monoclinic O₂Zr, substitutional F on the O site paired with substitutional Sc on the Zr site, charge +1, spin 1/2, on the O site with 3 Zr at a mean 2.09 Å, about C1 symmetry, nucleus: Zr with 7 O at 2.05 to 2.24 Å, 2.19 Å from the atom with the most spin; HSE (remark: the isotropic part lacks core polarization); ⁹¹Zr anisotropic hyperfine coupling constant b (A∥ = a + 2b) 0.64 MHz